anatase TiO2:La,F (1 La replacing Ti, 1 F replacing O, 8-formula-unit cell), most stable arrangement identified, cell fully relaxed at 0 GPa by GGA-PBEsol (remark: the same calculation in r2SCAN+rVV10 missed its lab check; the rutile cell is partly reconstructed; these methods wrongly put other TiO2 phases below rutile) => energy relative to the rutile phase -67.8 meV per formula unit
Si, substitutional Au impurity (Au_{Si}), charge 0, spin 1/2, about C1 symmetry, nucleus: Si with 3 Si at 2.30 to 2.39 Å and 1 Au at 2.41 Å, 3.82 Å from the atom with the most spin by DD-PBE0 on HSE06 geometries (remark: not the lowest state that a search found; the ground state is unsure; rough, as it's sensitive to the k-mesh; the isotropic part lacks core polarization) => isotropic ²⁹Si hyperfine coupling a 24.3 MHz, axial ²⁹Si hyperfine coupling b (A∥ = a + 2b) 4.35 MHz